Calculations on zinc-blende beryllium sulfide (space group F-43m, No. 216) ([111] axis strained uniaxially by +1.5%) with GW (G0W0@PBE) yield a calculated smallest direct gap of 7.027 eV.